crystal; space group; system; theory; result; lab value
C49 titanium disilicide; -; substitutional Ge impurity at the Si site (Ge_Si) (next to 4 Si and 4 Ti), 5% Ge; GGA-PBE; "cell length a 3.554 angstrom; lattice parameter b 13.61 angstrom; c 3.585 angstrom; average of the 8 shortest interatomic distances from the doping site 2.630 angstrom; change in cell volume per atom 0.733 %"; -
CeCu2Ge2; I4/mmm, no. 139; substitutional Bi impurity at the Ge site (Bi_Ge), 10% Bi; GGA-PBEsol; "cell length a 4.138 angstrom; c 10.18 angstrom; average of the 5 shortest interatomic distances from the doping site 2.678 angstrom; change in cell volume per atom 3.471 %"; -
WMoSeTe3; P3m1; Br substituting for Te (site 1 of 3), 1 in 12; rev-vdW-DF2; "cell length a 3.459 angstrom; c 13.89 angstrom; average of the 3 shortest interatomic distances from the doping site 2.636 angstrom; change in cell volume per atom -0.386 %"; -
ordered W0.5Mo0.5O3; P4/n, no. 85; -; GGA-PBEsol; "cell length a 5.195 angstrom; c 7.958 angstrom"; -
TiTaSiGe; Pmn21, no. 31; -; GGA-PBE; "cell length a 3.489 angstrom; lattice parameter b 7.780 angstrom; c 4.774 angstrom; ρ 8.446 g/cm³; average distance from each atom to its closest neighbor 2.600 angstrom; minimum nearest-neighbour distance 2.548 angstrom"; -
4Hb-TaSe2; P63/mmc; -; PBE+D3(BJ); "cell length a 3.433 angstrom; c 24.55 angstrom; ρ 8.983 g/cm³; average distance from each atom to its closest neighbor 2.595 angstrom; mean interlayer spacing ⟨d⟩ 6.138 angstrom"; "a = 3.46, c = 25.18 Å (4H(b)); TaSe2 (α): density 8.6 g/cm³"
ordered AlP0.5As0.5; P-4m2, no. 115; substitutional Se impurity at the As site (Se_As), 1 in 8; GGA-PBE; "cell length a 3.956 angstrom; c 5.644 angstrom; average of the 4 shortest interatomic distances from the doping site 2.565 angstrom; change in cell volume per atom -0.310 %"; -
Sn4SiGe5; Imm2; Sb substituting for Sn (site 2 of 4), 12.5% Sb; r²SCAN; "cell length a 4.292 angstrom; lattice parameter b 4.271 angstrom; c 30.01 angstrom; average of the 4 shortest interatomic distances from the doping site 2.666 angstrom; change in cell volume per atom 0.903 %"; -
SnSi5C6; P3m1, no. 156; substitutional P impurity at the C site (P_C) (site 6 of 6), 1 in 24; GGA-PBEsol; "cell length a 3.172 angstrom; c 15.77 angstrom; average of the 4 shortest interatomic distances from the doping site 2.268 angstrom; change in cell volume per atom 2.117 %"; -
Fe6Co5Ni; Pmmm, no. 47; -; GGA-PBE; "cell length a 2.855 angstrom; lattice parameter b 5.692 angstrom; c 8.507 angstrom"; -
Cu3AsSe4; I-42m, no. 121; -; GGA-PBE; "cell length a 5.636 angstrom; c 11.21 angstrom"; a = 5.57, c = 10.957 Å (298 K)
SrPt2; Fd-3m, no. 227; substitutional Ga impurity at the Pt site (Ga_Pt), 1 in 16; GGA-PBE; "cell length a 7.885 angstrom; average of the 6 shortest interatomic distances from the doping site 2.698 angstrom; change in cell volume per atom 0.175 %"; -
calcium hydride chloride; P63/mmc, no. 194; -; GGA-PBE; "cell length a 3.845 angstrom; c 8.155 angstrom; ρ 2.434 g/cm³; average distance from each atom to its closest neighbor 2.485 angstrom; minimum nearest-neighbour distance 2.220 angstrom"; CaHCl (PbClF type, P4/nmm): density 2.45 g/cm³ (298 K)
ordered Hf0.25Zr0.75N; Pm-3m, no. 221; -; GGA-PBEsol; cell length a 4.538 angstrom; -
ordered Mg0.5Zn0.5Se; P-4m2, no. 115; substitutional Fe impurity at the Mg site (Fe_Mg), 25% Fe; GGA-PBE; "cell length a 4.108 angstrom; c 5.865 angstrom; average of the 4 shortest interatomic distances from the doping site 2.482 angstrom; change in cell volume per atom -1.939 %"; -
GeSb2Se4; R3m; -; rev-vdW-DF2; "cell length a 4.024 angstrom; c 39.00 angstrom; ρ 5.758 g/cm³; average distance from each atom to its closest neighbor 2.792 angstrom; mean interlayer spacing ⟨d⟩ 13.00 angstrom"; -